Calculations on orthorhombic Ti4Ru3Al [Pmmm, No. 47] with r²SCAN yield an elastic stiffness C44 of 50.0 GPa, an elastic stiffness C55 of 104 GPa and an elastic stiffness C66 of 105 GPa. Calculations on triclinic C14H28CoN2O16P4 [P-1, No. 2] with r²SCAN+rVV10 yield an elastic stiffness C11 of 47.9 GPa, an elastic stiffness C12 of 18.0 GPa, an elastic stiffness C13 of 10.0 GPa, an elastic stiffness C22 of 42.2 GPa, an elastic stiffness C23 of 6.7 GPa and an elastic stiffness C33 of 38.2 GPa. Calculations on C12H14CoN4O6 [P-1] with r²SCAN+rVV10 yield an elastic stiffness C45 of -8.8 GPa, an elastic stiffness C46 of -6.0 GPa and an elastic stiffness C56 of 9.0 GPa. Calculations on monoclinic Y2RhSn2 [C2/m, No. 12] with r²SCAN yield an elastic stiffness C11 of 154 GPa, an elastic stiffness C12 of 56.5 GPa, an elastic stiffness C13 of 50.6 GPa, an elastic stiffness C22 of 140 GPa, an elastic stiffness C23 of 74.5 GPa and an elastic stiffness C33 of 130 GPa.